Computed values

When TiS2 (titanium disulphide) [R-3m] (at 4 GPa) is calculated with rev-vdW-DF2, the computed band gap is 0.00 eV. In the lab, TiS2 (C6 (CdI2 type), P-3m1) at ambient pressure shows an optical gap of 0.7 eV (298 K, near-stoichiometric, slightly Ti-rich).

When MoClI3 [P63mc] (on the lattice of HfClI3) is calculated with PBEsol+DMFT, the computed band gap is 0.89 eV.

When Hf4CoNi3Ge4 [I-42m] (+2% biaxial strain in the (001) plane) is calculated with DFT-PBEsol, the computed band gap is 0.00 eV.

We ran DFT-HSE06 on C40 CrSi2 [P6222] and found that its computed band gap is 1.40 eV. Measurements on it find a band gap of 0.3 eV (300 K).

We ran evGW@r²SCAN on Cd3S2Te [Cm] (+1.5% biaxial strain in the (001) plane) and found that its computed band gap is 1.60 eV.

We ran DFT-HSE06 on hexagonal tantalum disilicide (+1% uniaxial strain along [11-20]) and found that its computed band gap is 0.00 eV. As measured, unstrained TaSi2 (P6222) has a band gap of 0 eV (a metal, no gap).

When BaNiGe3 [I4mm] (on the lattice of BaPtGe3) is calculated with SOGGA11, the computed band gap is 0.00 eV.

When GdPdGa [P-62m] is calculated with HISS, the computed band gap is 0.00 eV.

When a sheet of InGa2TeSe2 (+2% uniaxial strain in its plane, at right angles to a shortest lattice vector) is calculated with DFT-PBEsol, the computed band gap is 1.07 eV.

When LiTlTiF6 [P312] is calculated with EV93, the computed band gap is 3.75 eV.

When half-Heusler VCoSb (spins parallel) is calculated with DFT-HSE06, the computed band gap is 0.00 eV.

We ran HSE12 on ordered PbSn0.5Si0.5Sb2 [I-4] and found that its computed band gap is 0.00 eV.